Computed values

An interstitial lanthanum atom (La(i)) in Si (most stable configuration on the diffusion path) was studied in hybrid DFT (HSE06) (remark: the same calculation in r2SCAN missed its lab check), where its isotropic principal value of the elastic dipole (positive if it expands the crystal) (charge +3, Fermi level at the valence band top) equals 23.5 eV.